DFT results

| crystal | symmetry | case | theory | remark | result |
|---|---|---|---|---|---|
| TiSi₂ (titanium disilicide) | Cmcm, #63 | Heᵢ migration, top of the minimum-energy path for diffusion along [001], 2 Ti and 4 Si in the coordination shell of He | r2SCAN meta-GGA | - | Bader charge of He -0.16 e; Bader volume of He 3.7 Å³ |
| diamond cubic silicon | Fd3̄m, #227 | Bi-vacancy pair (Bi_Si–Va_Si), charge -1, spin 1, about C3v symmetry, nucleus: Si with 4 Si at 2.36 to 2.37 Å, 2.36 Å from the atom with the most spin, mean of 6 alike | HSE06 hybrid DFT | the isotropic part lacks core polarization | principal ²⁹Si hyperfine value (smallest in size) -3.00 MHz; principal ²⁹Si hyperfine value (middle in size) -3.60 MHz; principal ²⁹Si hyperfine value (largest in size) -9.21 MHz |
| HfO₂ (hafnia) | Pca2₁, #29 | Va_O-mediated S_O diffusion, path: the lowest for long-range travel along one line, charge 0 | r2SCAN meta-GGA | a rival form or path lies close; not checked against measurements | slope of the migration barrier with tensile biaxial strain in the (001) plane -100 meV/%; slope of the migration barrier with tensile strain under uniaxial stress along [100] -7 meV/% |
| fragmentation of surface-bound Al(CH₃)₃ into Al(CH₃)₂ and CH₃ adsorbates on Al-terminated Al₃Ti(110) after preadsorption of 15.0 × 10¹⁴ F atoms/cm² | - | simulation cell of 1.4 nm² in the surface plane | r²SCAN+rVV10//rev-vdW-DF2 | this method puts whole depositions too far uphill; the surface itself rearranges; the layer rearranges into a lower form than its reference; the layer has a lower arrangement that the search missed; may include a further rebuilding of the surface | reaction energy (each species adsorbed separately) -1.64 eV |
| gaseous GeH2ClSiHCl2 | - | - | ωB97X-D3(BJ) | - | dipole moment 1.46 D |
| amorphous SiO₂ slab bearing 4.1 OH per square nanometer of surface | - | band of the O-H stretch of hydrogen-bonded OH bonded to Ru and Si (one mode per cell) at the reacting site before the step O-H* + O-Ru(EtCp)* → (O)2Ru* + EtCpH (earlier: Ru(EtCp)(dmpd) binds at O-H and loses dmpd as Hdmpd; dmpd = 2,4-dimethylpentadienyl), lateral cell size 1.5 nm² | DFT (PBEsol) | not checked against measurements; one small patch, and a learned potential made the glass | infrared intensity (per cell, field normal to the surface) 90 km/mol |
| zinc in place of an tungsten atom in amorphous Ta₄₀W₃₅Si₂₅ | - | averaged over sites | r2SCAN meta-GGA | not checked against measurements; a learned potential made the glass; only 2 sites gave a value | substitution energy (against bulk Zn and bulk W) 0.28 eV |
| amorphous mixed oxide of indium, gallium and zinc in the atomic proportions 3:1:2 | - | Zn atom (bonded to 4 O; 3.25 Å from the defect) at an O vacancy holding one H (charge -1; as H on metal; the missing O was bonded to 3 In and 1 Ga; nearest metals In at 2.0 Å, Ga at 2.1 Å, In at 2.2 Å, In at 2.2 Å and Zn at 3.3 Å) | r2SCAN meta-GGA | not checked against measurements; a learned potential made the glass; it may ionize in a larger cell; metals trap two of the electrons, and in HSE06 such forms are almost never as stable as charge +1; without the cell's charged background, about 0.2 eV higher per unit of positive charge; with the core hole its sign may differ | initial-state Zn 1s binding-energy shift (relative to its element's mean in the defect-free film) -0.27 eV; initial-state Zn 1s binding-energy shift (relative to the same atom without the defect) -0.20 eV |
| interstitial H near the interface of amorphous Al2O3 on bixbyite In2O3(001) | - | 1.2 Å into the amorphous Al2O3 from interface 1, bonded to 1 O at charge +1, bonded to 2 In at charge -1 | HSE06 hybrid DFT | one site in one model; shallow levels aren't counted | stable charge across the gap of bixbyite In2O3 1 e |
| O on N's site with added H near the interface of Al2SiO5 on GaN(0001) | - | 4.1 Å into the GaN from interface 1, the Ga face, (0001), of GaN against Al2SiO5 | HSE06 hybrid DFT | one site in one model; its depth differs with its charge; not checked against measurements | binding energy (positive if bound) relative to interstitial H 5.1 Å into the GaN (Fermi level at the VBM of GaN) 0.34 eV; binding energy (positive if bound) relative to interstitial H 5.1 Å into the GaN (Fermi level at mid-gap of GaN) 0.34 eV |
| aqueous conversion of [GeF(OH)(H2O)2] (seesaw, singlet) to [GeF(OH)] (bent, singlet) | - | balanced with H2O(l) | LC-ωPBE-D3(BJ)/SMD//B3LYP-D4 with no outer waters | not checked against measurements | standard Gibbs energy change at 25 °C -4.9 kJ/mol |
| ordered Hf₀.₅Zr₀.₅O₂ | Pc, #7 | F-H pair (F_O–Hᵢ), at an O site coordinated by 1 Hf and 2 Zr (mean distance 2.11 Å), magnetic moment 0 μB in charge state 0 and 1 μB in charge state -1 | HISS | one charge is never the lowest (negative U); this method missed its lab check | transition level above valence band (0/-1) 5.80 eV; transition level below conduction band (0/-1) 0.69 eV |
| tetragonal STO | - | Ti-site Re (Re_Ti), M_tot = 0 μ_B at q = +3, M_tot = 1 μ_B at q = +2 | HISS | depends on the cell's size; may include a distortion of the host itself | mass-weighted displacement ΔQ between the charge states (+3/+2) 1.63 amu^½ Å; largest displacement of an atom between the charge states (+3/+2) 0.09 Å |
| amorphous oxide of In and Ga in the atomic ratio 1:2 | - | In atom (bonded to 5 O; to 6 O without the defect; 2.28 Å from the defect) at an O vacancy (charge +2; the missing O was bonded to 3 In and 1 Ga; nearest metals In at 2.3 Å, In at 2.3 Å, Ga at 2.5 Å, In at 2.9 Å and Ga at 3.6 Å) | LAK on r²SCAN geometries | such values missed their lab check, which had only other elements; a learned potential made the glass; includes a lasting rearrangement of the glass | quadrupole coupling C_Q of ¹¹⁵In 177 MHz |
| Cu | Fm-3m | Br migration by the interstitial mechanism, on the way Br takes a site of Cu and pushes that atom out | PBEsol on rescaled r²SCAN geometries | not checked against measurements; the small cell strains the interstitial, raising its energy; the small cell strains the saddle, raising its energy; one hop wasn't confirmed by a DFT saddle, so a barrier may be higher | migration barrier for diffusion in three dimensions (without zero-point energy) 0.38 eV; migration barrier for diffusion in three dimensions (with zero-point energy from r2SCAN) 0.35 eV |
| aqueous cleavage of the Si-C bond of SiF3-CH=CH2 (a cluster model of a low-k film, as made or after a plasma) by water | - | 3 additional explicit water molecules, pure water, associative mechanism | r²SCAN-D4/SMD//B3LYP-D4 | this method missed its lab check; the change with temperature is unreliable | log10 of the Eyring rate per bond in s⁻¹ (80 °C, in pure water) -2.3; log10 of the Eyring rate per bond in s⁻¹ (160 °C, in pure water) -1.0 |
| amorphous mixed oxide of indium, gallium and zinc in the atomic proportions 3:1:1 | - | O atom (bonded to 3 In and 1 Zn at 2.10 to 2.23 Å), no defects, quench #8 | HSE06 on r²SCAN geometries | such values missed their lab check; a learned potential made the glass | quadrupole coupling C_Q of ¹⁷O -2.84 MHz |
| clean Pt(111) | - | surface Pt atom (bonded to 9 Pt, and to O of the adsorbate; level with the adsorbate-free surface's top heavy atom) beside intact adsorbed MeOH, surface coverage 0.94 nm⁻² | RPBE ΔSCF on r²SCAN+rVV10 geometries | - | core-level Pt 4f7/2 binding energy (from the Fermi level, calibrated to one measured line) 70.94 eV; core-level Pt 4f7/2 binding-energy shift (relative to the substrate's own line) -0.12 eV |
| InGaZnO₄ in the amorphous phase | - | In atom (with a share of the trapped electrons; neighbours O at 2.16, 2.18, 2.43 and 2.59 Å; nearest metal Ga at 2.75 Å; 1.73 Å from the defect) at an O vacancy with one H 4.0 Å away (charge -1; as H on metal; the missing O was bonded to 1 In, 1 Ga and 1 Zn; the metals nearest to the vacant site are Ga at 1.4 Å, In at 1.7 Å, Zn at 2.2 Å, Zn at 3.3 Å and In at 3.5 Å) | HSE06 on r²SCAN geometries | such values missed their lab check, which had only other elements; a learned potential made the glass; metals trap two of the electrons, and in HSE06 such forms are almost never as stable as charge +1 | quadrupole coupling C_Q of ¹¹⁵In -355 MHz; field-gradient asymmetry η 0.70 |
| β-gallium(III) oxide | - | Be-Zr pair (Be_Ga–Zr_Ga), minimum-energy configuration at every charge state | r2SCAN meta-GGA | not checked against measurements | relaxation volume (charge +1, Fermi level at the valence band top) 1.3 Å³; relaxation volume (charge +1, Fermi level at the conduction band bottom) 8.6 Å³ |
| amorphous oxide of Ga and Zn in the atomic ratio 1:5 | - | O atom (bonded to 4 Zn; 3.68 Å from the defect) at interstitial H (charge -1; as a hydroxyl; nearest metals Zn at 2.3 Å, Zn at 2.3 Å, Zn at 2.4 Å, Zn at 2.4 Å and Zn at 2.5 Å) | r2SCAN meta-GGA | not checked against measurements; a learned potential made the glass; it may ionize in a larger cell; metals trap two of the electrons, and in HSE06 such forms are almost never as stable as charge +1; includes a lasting rearrangement of the glass; without the cell's charged background, about 0.2 eV higher per unit of positive charge; with the core hole its sign may differ | initial-state O 1s binding-energy shift (relative to its element's mean in the defect-free film) 0.29 eV; initial-state O 1s binding-energy shift (relative to the same atom without the defect) -0.14 eV |
| Nb | Im-3m | free-standing 1.17 nm thick (110) film, 5 atomic layers, with 6.4 F atoms/nm² adsorbed in an ordered layer on the top face | PBEsol on rescaled r²SCAN geometries | this method missed its lab check on elements' work functions | work function (mean of the top and bottom faces) 4.56 eV |
| In-As bond breaking by HF(aq) in InAs modeled as an In(OH)₂(H₂O)-AsH₂ cluster | - | 2 additional explicit water molecules, 1 M etchant, pathway in which the metal first binds the incoming group | ωB97M-V/C-PCM//B3LYP-D4 | this method missed its lab check; includes the metal's uptake of water; the metal may hold too few waters | Gibbs energy of the product complex relative to the separated reactants (25 °C) 15.9 kJ/mol |
| reaction Ni(iPr-dad)2* → Ni(CH3CH(CH3)NCHCHNC(CH3)CH3)(iPr-dad)* + H* on Ni/Si-terminated NiSi(111) precovered with 7.8 Ni per nm² | - | 1.54 nm² cell, iPr-dad: 1,4-diisopropyl-1,4-diazabutadiene | optB88-vdW//rev-vdW-DF2 | the same calculation in rev-vdW-DF2 missed its lab check on clean surfaces' barriers; the barrier may be too high, as the path starts above the reactants' lowest state; it binds differently on the clean surface | energy of the transition state less that on the clean surface, both relative to the gas -0.43 eV |